{"compound": "cyclo[C(CH2CH3)CH2CH2CHCHCH]* → cyclo[C(CH2CH3)CH2CHCHCHCH]* + H* on Ru(0001)", "method": "optB88-vdW//rev-vdW-DF2", "remark": "not checked against measurements", "reaction energy with each species adsorbed separately [eV]": -0.73}
{"compound": "Ti(N(CH3)2)3 → Ti(N(CH3)2)2 + N(CH3)2 (all species adsorbed, Al3Ti(110), Al termination)", "method": "RPBE//rev-vdW-DF2", "remark": "this method puts whole depositions too far uphill", "reaction energy with each species adsorbed separately [eV]": -0.24}
{"compound": "the reaction HI* → H* + I* on Si-terminated MnP-type RhSi(011) (axes b < a < c)", "method": "RPBE//rev-vdW-DF2", "remark": "not checked against measurements", "reaction energy with each species adsorbed separately [eV]": -1.17}
{"compound": "CH2-bridged OSG (SiCOH) with CH2 at 25% of the bridging sites (modeled as Si32C16O48H32)", "system": "reaction Si-O + HCl → Si-Cl + H-O of one molecule with one Si-O bond, site selected as typical, Si–O distance 1.62 Å, first shell of 3 O and 1 C for the attacked Si and 2 Si for the leaving O, Si–O–Si = 142°", "method": "r²SCAN+rVV10", "remark": "this method missed its lab check on reaction energies; the glass is a bond-switching model; the attacked bond doesn't fully break", "energy of the product minus that of the free molecule plus the empty glass [eV]": 1.46}
{"compound": "amorphous TiO2 surface bearing 4.1 OH groups per nm²", "system": "reaction [C6H6N]* + HfCl4 → Cl* + [C6H6N]HfCl3 at a full inhibitor layer of aniline (bound by aniline + OH* → C6H6N* + H2O; 2.7 per nm²), less one molecule per cell,, in-plane cell area 1.46 nm²", "method": "optB88-vdW//r²SCAN+rVV10", "remark": "not checked against measurements; one patch of a glass that a learned potential made", "reaction energy to the fully separated products, referenced to the separated reactants [eV]": 0.48}
{"compound": "β-Si3N4(0001) with mixed OH/NH termination (6.0 and 6.0 groups per nm², respectively)", "system": "reaction O-H* + butanal → O-(butanal·H)*, in-plane cell area 1.50 nm²", "method": "HSE06-D3(BJ)//r²SCAN+rVV10", "remark": "not checked against measurements; the slab has a lower form", "reaction energy from the separated reactants to the adsorbed products [eV]": -0.92}
{"compound": "CH2CHCCH* dissociation to CH2CHCC* + H* at the (111) surface of molybdenum", "method": "r²SCAN+rVV10//rev-vdW-DF2", "remark": "not checked against measurements", "reaction energy with each species adsorbed separately [eV]": -0.52}
{"compound": "clean Si(001)-2×1", "system": "reaction S (adatom) + Si (top layer) → S (top layer) + Si (adatom) (an adatom's exchange into the top layer), 2.36 nm² cell", "method": "r²SCAN+rVV10", "remark": "not checked against measurements; a bare dimer is flat rather than buckled in some state", "ΔrE [eV]": 1.15, "energy of reaction to the product, lowest-energy site found [eV]": 0.74}
{"compound": "reaction SiH2Cl2* → SiHCl2* + H* on Si-terminated CoSi2(111) precovered with 6.3 CH2CHCH2 per nm²", "system": "slab cell with a surface area of 1.12 nm²", "method": "optB88-vdW//rev-vdW-DF2", "remark": "not checked against measurements; the surface itself rearranges; an adsorbed state may be short-lived; the search may have missed a lower arrangement of the layer", "reaction energy with each species adsorbed separately [eV]": 1.44}
{"compound": "CHC(a) → C2(a) + H(a) on the Si-terminated (111) face of NiSi2", "method": "r²SCAN+rVV10//rev-vdW-DF2", "remark": "not checked against measurements", "reaction energy with each species adsorbed separately [eV]": 0.39}
{"compound": "the reaction H2O* + I* → HI* + OH* on W(110)", "method": "RPBE//rev-vdW-DF2", "remark": "not checked against measurements", "reaction energy with each species adsorbed separately [eV]": 1.26}
{"compound": "step ZnCl(ad) + H(ad) → HCl(ad) + Zn(ad) on the Ni (111) facet", "method": "rev-vdW-DF2", "remark": "this method puts whole depositions too far uphill", "reaction energy with each species adsorbed separately [eV]": 1.46}
{"compound": "non-crystalline SiCN hydrogenated to 21 at.% H (cell formula Si46N32C26H28)", "system": "reaction Si-N + H2O → Si-OH + H-N of one molecule with one Si-N bond, at one 1.79 Å bond picked for a low transition state and for a low product, with the attacked Si bonded to 1 H and 3 N, and the leaving N to 3 Si at angles of 89° and 120° to the bond", "method": "r²SCAN on r²SCAN+rVV10 geometries", "remark": "the same calculation in r2SCAN+rVV10 missed its lab check on reaction energies; the glass is a bond-switching model; this glass's gap and easiest reactions may be those of defects", "energy of the product minus that of the free molecule plus the empty glass [eV]": -1.57}
{"compound": "dried a-SiO2 with strained, exposed Si sites and 1.4 free OH/nm²", "system": "reaction O-H* + Ru(tmm)(CO)3 → O-Ru(CO)3(tmm·H)* (Ru(tmm)(CO)3 = tricarbonyl(trimethylenemethane)ruthenium), in-plane cell area 1.45 nm²", "method": "HSE06-D3(BJ)//r²SCAN+rVV10", "remark": "not checked against measurements; one patch of a glass that a learned potential made; the slab has a lower form", "reaction energy from the separated reactants to the adsorbed products [eV]": -0.83}
{"compound": "bare Ge(100), with buckled dimers (p(2×2))", "system": "reaction Ge2H6 → GeH3* + GeH3*, 1.28 nm² cell", "method": "optB88-vdW//r²SCAN+rVV10", "remark": "not checked against measurements; other bonds change too", "reaction energy from the separated reactants to the adsorbed products [eV]": -0.42}
{"compound": "reaction Al(Me-amd)* → Al* + Me-amd* on Al-terminated θ-CuAl2(001) precovered with 8.2 N per nm²", "system": "1.46 nm² cell, Me-amd: N,N'-dimethylacetamidinate", "method": "rev-vdW-DF2", "remark": "this method puts whole depositions too far uphill; the surface itself rearranges; the layer rearranges into a higher form than its reference, and a lower one may exist; an adsorbed atom has sunk below the surface; the search may have missed a lower arrangement of the layer; may include a further rebuilding of the surface", "reaction energy with each species adsorbed separately [eV]": -0.28}
{"compound": "the reaction CH3CHCH2* → CH3CHCH* + H* on Ru/Si-terminated CsCl-type RuSi(110)", "method": "RPBE//rev-vdW-DF2", "remark": "not checked against measurements", "reaction energy with each species adsorbed separately [eV]": 0.45}
{"compound": "amorphous Al2O3 surface bearing 7.2 OH groups per nm²", "system": "reaction O-[C2H6ClSi]* + MoCl5 → O-MoCl4* + [C2H6ClSi]Cl at a full inhibitor layer of dichlorodimethylsilane (bound by SiMe2Cl2 + H* → SiC2H6Cl* + HCl; 3.6 per nm²), less one molecule per cell,, in-plane cell area 1.11 nm²", "method": "HSE06-D3(BJ)//r²SCAN+rVV10", "remark": "not checked against measurements; one patch of a glass that a learned potential made; the slab has a lower form", "reaction energy from the separated reactants to the adsorbed products [eV]": -1.24}
{"compound": "aminated monoclinic HfO2(001), with 3.8 bridging NH2 and 3.8 bridging OH per nm²", "system": "etch step *Hf + *OH + HF(g) + H2O(g) → *Hf-F + H2O(g) + H2O(g) (HF turning OH into H2O, with H2O as the proton's relay), 1.06 nm² cell", "method": "rev-vdW-DF2//r²SCAN+rVV10", "remark": "not checked against measurements; other bonds change too; the surface is metastable, as it has a lower form", "energy of the separated products relative to the separated reactants [eV]": -0.28, "energy of the adsorbed product state with respect to the separated reactants [eV]": -1.67, "co-desorption energy of the two gaseous products [eV]": 1.39}
{"compound": "clean (001) surface of silicon with 2×1 periodicity", "system": "reaction BH3(g) → BH2* + H* (dissociative adsorption; BH2 goes to the Ge atom and H to the Si atom) at the two atoms of one dimer (bare Si and bare Ge), in-plane supercell area 2.36 nm²", "method": "HSE06-D3(BJ)//r²SCAN+rVV10", "remark": "not checked against measurements; other bonds change too", "reaction energy relative to the separated reactants [eV]": -1.89}
{"compound": "CH2NH* → CHNH* + H* on Al/Ir-terminated IrAl(110)", "method": "r²SCAN+rVV10//rev-vdW-DF2", "remark": "not checked against measurements", "reaction energy with each species adsorbed separately [eV]": -0.42}
{"compound": "reaction CH3C(CH2)CH2* → tmm* + H* on N-terminated ε-TaN(10-11)", "system": "tmm: trimethylenemethane", "method": "RPBE//rev-vdW-DF2", "remark": "not checked against measurements", "reaction energy with each species adsorbed separately [eV]": -0.74}
{"compound": "splitting of chemisorbed MoOI into adsorbed MoI and an oxygen adatom on Si-terminated MoSi2(112) with the tetragonal structure", "method": "r²SCAN+rVV10//rev-vdW-DF2", "remark": "this method puts whole depositions too far uphill", "reaction energy with each species adsorbed separately [eV]": 0.02}
{"compound": "H2O* + Cl* -> HCl* + OH* on Rh (111)", "method": "rev-vdW-DF2", "remark": "not checked against measurements", "reaction energy with each species adsorbed separately [eV]": 1.49}
{"compound": "unpassivated, adsorbate-free p(2x2) Si(100) with asymmetric surface dimers", "system": "reaction SiH4 → SiH3* + H*, in-plane cell area 1.18 nm²", "method": "HSE06-D3(BJ)//r²SCAN+rVV10", "remark": "not checked against measurements", "reaction energy from the separated reactants to the adsorbed products [eV]": -2.28}
{"compound": "elementary step CH3N(C)CH2CH2N(CH)CH3* → CH3N(C)CH2CH2NCH3* + CH* on NiAl(110) with mixed Al/Ni termination", "method": "RPBE//rev-vdW-DF2", "remark": "not checked against measurements", "reaction energy with each species adsorbed separately [eV]": -0.05}
{"compound": "SiI2OCH(CH2N(CH3)2)(CH3)* → SiIOCH(CH2N(CH3)2)(CH3)* + I* on the Ni/Si-terminated NiSi(111) surface", "method": "optB88-vdW//rev-vdW-DF2", "remark": "not checked against measurements", "reaction energy with each species adsorbed separately [eV]": -0.35}
{"compound": "reaction Ni(CH3NC(CH3)NCH2)(Me-amd)* → Ni(Me-amd)* + CH3NC(CH3)NCH2* on Ni-terminated δ-Ni2Si(100) (axes b < a < c)", "system": "Me-amd: N,N'-dimethylacetamidinate", "method": "r²SCAN+rVV10//rev-vdW-DF2", "remark": "this method puts whole depositions too far uphill", "reaction energy with each species adsorbed separately [eV]": -0.30}
{"compound": "otherwise bare AlN(10-10)", "system": "reaction H* + H* → H2(g) (recombinative desorption) at two bonded surface atoms (Al-H and N-H), in-plane supercell area 1.23 nm²", "method": "RPBE//r²SCAN+rVV10", "remark": "not checked against measurements", "reaction energy including product desorption [eV]": 1.41, "E_rxn, adsorbed final state, no desorption [eV]": 1.36, "energy of desorption of the gaseous product [eV]": 0.05}
{"compound": "otherwise H-covered GaN(0001), with one Mg atom in the nearest like top site that isn't bonded to the site", "system": "reaction NH2* + H* → NH3(g) (recombinative desorption) at two neighbouring top atoms (Ga-NH2 and Ga-H), H on three top atoms in four, 1.05 nm² cell", "method": "r²SCAN+rVV10", "remark": "not checked against measurements; the surface rearranged as it relaxed", "reaction energy including product desorption [eV]": 0.37, "E_rxn, adsorbed final state, no desorption [eV]": -1.09, "energy of desorption of the gaseous product [eV]": 1.46}
{"compound": "the reaction Ir(acac)(CO)2* + H* → Ir(CO)2* + Hacac* on Si-terminated IrSi(011) (axes b < a < c)", "system": "Hacac: acetylacetone (enol), acac: acetylacetonate", "method": "r²SCAN+rVV10//rev-vdW-DF2", "remark": "this method puts whole depositions too far uphill", "reaction energy with each species adsorbed separately [eV]": -0.78}
{"compound": "CH3CH(CH3)NCHCHNC(CH)CH3* → CH3CH(CH3)NCCHNC(CH)CH3* + H* on Al/Co-terminated CoAl(110)", "method": "rev-vdW-DF2", "remark": "not checked against measurements; the program warned about an electronic state", "reaction energy with each species adsorbed separately [eV]": -0.47}